Formula & Symmetry & Case & Functional & Remark & Result \\
\hline
Ca2InPt2 & C2/c, monoclinic & - & HSE06 & - & energy of formation -1.0 eV per atom \\
BrCl2CsHg & P2_1/m, monoclinic & - & PBEsol & - & volume 36 Å³ per atom \\
Al3LaSi & I4mm, tetragonal & neutral lanthanum-site vacancy, 25-site supercell & v2-sregTM & - & density of states within about 0.4 eV of the Fermi level 0.448 states/eV per atom \\
Ca3RhIn3Ge2 & P-62m & (10-10) surface, 12.7 Å film & HSE06 & - & work function 3.1 eV \\
Mn3Rb2Se4 & Ibam, orthorhombic & - & HSE12s & not the ground state & calculated widest gap near the Fermi level 2.463 eV; calculated gap between filled and empty levels 2.463 eV; largest spin moment on one atom 4.629 μB \\
Ba10AsP5 & Amm2 & - & PET-MAD-S 1.6 (machine-learned potential) & - & energy of formation -1.2 eV per atom \\
AlCuTi6 & P-6m2, hexagonal & neutral titanium-site vacancy (site 1 of 2), 24-site supercell & HSE06 & - & density of states within about 0.4 eV of the Fermi level 0.839 states/eV per atom \\
BiInLaSe4Tl & P2/m, monoclinic & - & r²SCAN & - & density 6.565 g/cm³; mean distance to the nearest neighbour 3.064 Å; lattice constant a 7.513 Å; lattice constant b 4.332 Å; lattice constant c 8.039 Å; β of the conventional cell 108.1 ° \\